First-principles data

Ti2Mo5 in R-3m, (0001) surface, 12.7 Å film by r2SCAN meta-GGA -> E_vac − E_F 3.9 eV
Zr3C2N, (10-10) slab, approximately 8 Å thick, {211} in cubic notation, with boron replacing the outermost carbon by HSE06 hybrid DFT -> E_vac − E_F 3.9 eV
Sr3Au2Ge2, (001) film, about 14 Å thick (on the ordered crystal's own axes) by DFT (PBEsol) -> E_vac − E_F 3.0 eV
IrNi5Zn4 in P4/mmm, (110) surface, 3.7 Å film by r2SCAN meta-GGA -> E_vac − E_F 4.7 eV
Sc4NiCu3(110) in P4/mmm, 4.5-Å-thick slab by r2SCAN meta-GGA -> E_vac − E_F 3.4 eV
BaCaPb in Pnma, (100) surface, 8.8 Å film by TASK (remark: doubtful: the cells may differ in a second way, such as a distortion that only some of them made, so their differences needn't come from the stated change) -> E_vac − E_F 3.3 eV
Hf3N2(10-11) in R-3c, 6.8-Å-thick slab by MS-PBEl -> E_vac − E_F 2.9 eV
Y5Ag(110) in P4/mmm, 7.5-Å-thick slab by HSEsol -> E_vac − E_F 2.8 eV